First-principles data

[PBE] C3 Ge1 Si4 (P-43m): enthalpy of formation = 0.2 eV/atom
[MACE-MPA-0 (machine-learned potential)] rubidium zirconium tungsten chloride (Rb2ZrWCl6) (P-3m1) (remark: doubtful: it relaxed to a cell whose proportions differ from the given one's by over 8%): enthalpy of formation = -1.3 eV/atom
[LDA] ZrTiCu2 (P4mm) (remark: doubtful: it includes the strain energy of another functional's geometry): enthalpy of formation = -0.1 eV/atom
[PBEsol] C2 Co1 Fe1 O6 (R-3) (remark: doubtful: it includes the strain energy of another functional's geometry): enthalpy of formation = -1.2 eV/atom
[PBEsol] barium zirconium tin oxide (Ba2ZrSnO6) (P4/mmm): enthalpy of formation = -2.9 eV/atom
[PBEsol] rutile-type tungsten dioxide: enthalpy of formation = -2.0 eV/atom [measured: WO2 (monoclinic, P21/c): formation enthalpy = -589.5 kJ/mol (298 K)]
[PBEsol+D3(BJ)] ordered InGa0.5Al0.5Se3 (P-6m2) (remark: doubtful: it includes the strain energy of another functional's geometry): enthalpy of formation = -0.4 eV/atom
[LAK] calcium lead bromide (Ca2PbBr6) (P-3m1) (remark: doubtful: it includes the strain energy of another functional's geometry): enthalpy of formation = -2.0 eV/atom
[PBEsol] anti-Ruddlesden-Popper Ba4Sb2O (I4/mmm): enthalpy of formation = -1.5 eV/atom
[PBEsol] γ-iron orthosilicate (Fd-3m): enthalpy of formation = -1.8 eV/atom [measured: formation enthalpy = -2.17 eV/atom (spinel, 298 K)]
[rev-vdW-DF2] tungsten molybdenum oxide (WMo2O6) (P3m1): enthalpy of formation = -2.1 eV/atom
[PBEsol+D3] magnesium mercury zinc telluride (MgHgZnTe3) (P3m1), P3m1-ordered, unlike-pair fraction 50% (remark: doubtful: it includes the strain energy of another functional's geometry): enthalpy of formation = -0.3 eV/atom
[rev-vdW-DF2] ordered Si2.5Sn0.5C2 (R3m): enthalpy of formation = 0.1 eV/atom
[PBEsol] HfZr2VSe8 (Amm2): enthalpy of formation = -1.0 eV/atom
[LDA] antiperovskite Co3InN, FM spin arrangement (remark: doubtful: it includes the strain energy of another functional's geometry): enthalpy of formation = -0.2 eV/atom
[revTPSS] ordered Cd0.4Zn0.6S0.6Se0.4 (R3m) (remark: doubtful: it includes the strain energy of another functional's geometry): enthalpy of formation = -0.6 eV/atom
[SCAN] lead tin sulfide (Pb6SnS7) (R-3) (remark: doubtful: it includes the strain energy of another functional's geometry): enthalpy of formation = -0.6 eV/atom
[r2SCAN] ordered MgZr0.5Ti0.5O3 (I4mm): enthalpy of formation = -3.0 eV/atom
[PBE] AlNbC2 (P3m1) (remark: doubtful: it includes the strain energy of another functional's geometry): enthalpy of formation = 0.0 eV/atom
[LDA] TiTaNbRu3 (Amm2) (remark: doubtful: it includes the strain energy of another functional's geometry): enthalpy of formation = -0.4 eV/atom
[PET-OMat-S (machine-learned potential)] Ti2TaRh6Pt3 (Pmm2): enthalpy of formation = -0.7 eV/atom
[PBEsol] YNb intermetallic (Pm-3m): enthalpy of formation = 0.6 eV/atom
[r2SCAN] Ge2 Si1 (Pmn21): enthalpy of formation = 0.0 eV/atom
[r2SCAN] TiMoCr2 intermetallic (Fm-3m) (remark: doubtful: it includes the strain energy of another functional's geometry): enthalpy of formation = 0.1 eV/atom
[SevenNet-l3i5 (machine-learned potential)] CaMg3O8 (R-3): enthalpy of formation = -1.8 eV/atom
[PET-OMat-S (machine-learned potential)] MnAuZn2 intermetallic (P4/mmm): enthalpy of formation = -0.1 eV/atom
[PBEsol] silver sodium sulfide (AgNaS) (Cmcm): enthalpy of formation = -0.6 eV/atom
[PBE] Ni3Cu intermetallic (Cmmm) (remark: doubtful: it includes the strain energy of another functional's geometry): enthalpy of formation = 0.1 eV/atom
[PET-OMat-S (machine-learned potential)] Co2Si (Fm-3m): enthalpy of formation = -0.2 eV/atom [measured: Co2Si (Pnma): formation enthalpy = -117.2 kJ/mol (298 K)]
[MACE-MPA-0 (machine-learned potential)] ordered MgHf0.5Ti0.5O3 (Fm-3m): enthalpy of formation = -2.7 eV/atom
[r2SCAN+rVV10] SnGeSTe (R3m): enthalpy of formation = -0.2 eV/atom
[LDA] antifluorite magnesium germanide (Fm-3m): enthalpy of formation = -0.3 eV/atom [measured: formation enthalpy = -115 kJ/mol (CaF2 type (C1), 298 K)]